We ran optB88-vdW//rev-vdW-DF2 on SiH₂I₂* on Si-terminated RhSi(011) (MnP prototype, b < a < c) at a preadsorbed Si coverage of 12.6 nm⁻² (in-plane cell area 1.58 nm²) (remark: the same calculation in rev-vdW-DF2 missed its lab check on clean surfaces; the search may have missed a lower arrangement of the layer) and found that its chemisorption or physisorption energy (negative if bound) is -0.75 eV.
We ran rev-vdW-DF2//r2SCAN+rVV10 on hexafluoroacetylacetone (enol) adsorbed on aminated monoclinic HfO2(001), with 3.8 bridging NH2 and 3.8 bridging OH per nm² (coverage 0.95 per nm², intact) (remark: not checked against measurements; the surface is metastable, as it has a lower form; at best metastable, as a reacted form is lower in r2SCAN+rVV10; a bond of the surface opens) and found that its E_slab+ads − E_slab − E_ads,free is -0.88 eV.